Formula; Symmetry; Method; Result
ZrTi₂S₆; C2/m, #12; HSE; calculated energy band gap 1.00 eV
KBi; P2₁/c, #14; r²SCAN+rVV10; "calculated density 5.15 g/cm^3; formation energy with respect to competing phases -24 meV per atom; E_coh per atom 2.21 eV per atom"